δ-Pd$_{2}$Al$_{3}$, Au$_{\mathrm{Pd}}$, on 1 of 12 sublattice sites by MS2 => density of states within about 0.4 eV of the Fermi level 0.235 states/eV per atom
(100) WHfO$_{4}$ surface [Pmn2$_{1}$], thickness t = 4.6 Å by PBE => electron affinity 2.71 eV